First-principles data

With DFT-r2SCAN, we obtain for iridium on the ruthenium site in CsCl-type RuSi [Pm$\bar{3}$m] (1/16 substitution) a density of states N(E) averaged over approximately E$_F$ ± 0.4 eV of 0.205 states/eV per atom.
Calculations on Ga3 Pd2 Rh1 Y3 [P$\bar{6}$2m] with optPBE-vdW yield a density of states N(E) averaged over approximately E$_F$ ± 0.4 eV of 0.696 states/eV per atom.
With r2SCAN+SOC, we obtain for strontium on the lanthanum site in La2 Ni1 Ru3 [R$\bar{3}$m] (1/8 substitution) a density of states N(E) averaged over approximately E$_F$ ± 0.4 eV of 0.866 states/eV per atom.
Calculations on a substitutional niobium atom in alpha-Sn (doped with 3.12% niobium) with vdW-DF3-opt1 yield a density of states N(E) averaged over approximately E$_F$ ± 0.4 eV of 0.276 states/eV per atom.
With HISS, we obtain for a neutral boron vacancy in B1 Ir2 Ni1 Sc1 [P4/mmm] (30 atoms/cell) a density of states N(E) averaged over approximately E$_F$ ± 0.4 eV of 0.410 states/eV per atom.
With TM, we obtain for SrPtCuAs2 [P4/nmm] a density of states N(E) averaged over approximately E$_F$ ± 0.4 eV of 0.286 states/eV per atom.
With DFT-r2SCAN, we obtain for Al substituting for Ge (site 1 of 2) in Mn3Fe3Ge2 [P-6m2] (1 in 6) a density of states N(E) averaged over approximately E$_F$ ± 0.4 eV of 0.707 states/eV per atom, a spin polarisation near the Fermi level of -36.47 %, a net spin magnetization integrated over the cell of 53.26 Bohr magnetons and a maximum local spin moment of 3.429 Bohr magnetons.
Calculations on a neutral C vacancy in Hf3C2Sn [P63/mmc] (36-atom cell) with DFT-HSE06 yield a density of states N(E) averaged over approximately E$_F$ ± 0.4 eV of 0.277 states/eV per atom.
Calculations on Rh6 Ta7 [R$\bar{3}$m] with DFT-PBEsol yield a density of states N(E) averaged over approximately E$_F$ ± 0.4 eV of 0.837 states/eV per atom, a G$_{Hill}$ of 120.0 GPa, an E$_{Hill}$ of 312.1 GPa, a C$_{11}$ of 453.9 GPa, a C$_{12}$ of 152.5 GPa and a C$_{13}$ of 166.6 GPa.
Calculations on Au substituting for Zn in CuZnRhO4 [Imma] (1 in 4) with optPBE-vdW yield a density of states N(E) averaged over approximately E$_F$ ± 0.4 eV of 0.652 states/eV per atom.
With DFT-PBEsol, we obtain for aluminum on the magnesium site in Mg1 Ni1 P1 [P4/nmm] (1/16 substitution) a density of states N(E) averaged over approximately E$_F$ ± 0.4 eV of 0.508 states/eV per atom.
Calculations on Mo substituting for Ti (site 5 of 5) in HfTi5NbN7 [Imm2] (20% Mo) with DFT-r2SCAN yield a density of states N(E) averaged over approximately E$_F$ ± 0.4 eV of 0.394 states/eV per atom.
With LAK, we obtain for bromine on the fluorine site (6-fold site) in F5 Pd1 Rb2 [P4/mmm] (1/20 substitution) a density of states N(E) averaged over approximately E$_F$ ± 0.4 eV of 0.056 states/eV per atom.
With DFT-r2SCAN, we obtain for a neutral germanium vacancy (site 1 of 4) in Cu2 Ge1 Te3 [P1] (24 atoms/cell) a density of states N(E) averaged over approximately E$_F$ ± 0.4 eV of 0.455 states/eV per atom.
With DFT-HSE06, we obtain for rutile VO$_2$ a density of states N(E) averaged over approximately E$_F$ ± 0.4 eV of 0.028 states/eV per atom, a spin polarisation near the Fermi level of 99.92 % and a maximum local spin moment of 0.891 Bohr magnetons.
With DFT-r2SCAN, we obtain for Fe substituting for Ni (next to 3 Al, 1 Cu, 4 Hf and 3 Ni) in Hf2Ni3CuAl2 [P3m1] (8.33% Fe) a density of states N(E) averaged over approximately E$_F$ ± 0.4 eV of 0.513 states/eV per atom.
Calculations on Ir1 Si1 Ti1 [P31m] with r2SCAN+rVV10 yield a density of states N(E) averaged over approximately E$_F$ ± 0.4 eV of 0.570 states/eV per atom.
Calculations on ordered Ta$_7$Si$_{0.5}$Ge$_{0.5}$ [Cmmm] with AM05 yield a density of states N(E) averaged over approximately E$_F$ ± 0.4 eV of 0.959 states/eV per atom.
Calculations on V3Sn [P4/mmm] with r2SCAN+SOC yield a density of states N(E) averaged over approximately E$_F$ ± 0.4 eV of 0.866 states/eV per atom.
Calculations on a neutral aluminum vacancy in Al2 Mo2 Ti1 [P4/mbm] (30 atoms/cell) with DFT-r2SCAN yield a density of states N(E) averaged over approximately E$_F$ ± 0.4 eV of 0.425 states/eV per atom.
Calculations on niobium on the tungsten site (site 2 of 2) in Mo1 Se8 Ti1 W2 [Cm] (1/4 substitution) with rVV10 yield a density of states N(E) averaged over approximately E$_F$ ± 0.4 eV of 0.530 states/eV per atom.
Calculations on Pd1 Pt5 Te12 [C2/m] with rVV10 yield a density of states N(E) averaged over approximately E$_F$ ± 0.4 eV of 0.419 states/eV per atom.
Calculations on a neutral vanadium vacancy (site 3 of 3) in C2 Ge2 Ti1 V3 [P3m1] (32 atoms/cell) with r2SCAN+D3(BJ)-ATM yield a density of states N(E) averaged over approximately E$_F$ ± 0.4 eV of 0.517 states/eV per atom.
Calculations on N substituting for S in a sheet of TaS2 (4.17% N) with DFT-HSE06 yield a density of states N(E) averaged over approximately E$_F$ ± 0.4 eV of 0.215 states/eV per atom.
With DFT (LDA), we obtain for Mo substituting for Co in Co3Si [P63/mmc] (1 in 18) a density of states N(E) averaged over approximately E$_F$ ± 0.4 eV of 1.278 states/eV per atom.
Calculations on iron on the indium site (11-fold site) in In3 Ni2 [P$\bar{3}$m1] (1/18 substitution) with DFT (LDA) yield a density of states N(E) averaged over approximately E$_F$ ± 0.4 eV of 0.445 states/eV per atom, a spin polarisation near the Fermi level of -15.30 % and a maximum local spin moment of 2.927 Bohr magnetons.
Calculations on a neutral carbon vacancy in C1 N1 Ti3 Zn1 [P$\bar{3}$m1] (48 atoms/cell) with HISS yield a density of states N(E) averaged over approximately E$_F$ ± 0.4 eV of 0.322 states/eV per atom.
With DFT-r2SCAN, we obtain for a neutral oxygen interstitial in B4 U1 W1 [Cmmm] (24 atoms/cell) a density of states N(E) averaged over approximately E$_F$ ± 0.4 eV of 0.506 states/eV per atom, a spin polarisation near the Fermi level of 29.09 % and a maximum local spin moment of 1.704 Bohr magnetons.
With DFT-r2SCAN, we obtain for titanium on the niobium site (next to 9 Nb and 5 Ta) in Nb5 Ta2 [C2/m] (1/20 substitution) a density of states N(E) averaged over approximately E$_F$ ± 0.4 eV of 1.307 states/eV per atom.
With DFT-PBEsol, we obtain for nickel on the cobalt site in Co2 S6 Ta9 [P$\bar{6}$2m] (1/4 substitution) a density of states N(E) averaged over approximately E$_F$ ± 0.4 eV of 0.504 states/eV per atom.
With DFT-HSE06, we obtain for aluminum on the silicon site (site 2 of 2) in La1 Pt4 Si4 Th1 [C2/m] (1/12 substitution) (remark: doubtful: the cells may differ in a second way, such as a distortion that only some of them made, so their differences needn't come from the stated change) a density of states N(E) averaged over approximately E$_F$ ± 0.4 eV of 0.341 states/eV per atom.
Calculations on manganese on the copper site (site 1 of 3) in Au1 Cu6 Sn5 [P$\bar{6}$m2] (1/18 substitution) with DFT (LDA) yield a density of states N(E) averaged over approximately E$_F$ ± 0.4 eV of 0.409 states/eV per atom, a spin polarisation near the Fermi level of -9.32 %, a net spin magnetization integrated over the cell of 3.077 Bohr magnetons and a maximum local spin moment of 2.843 Bohr magnetons.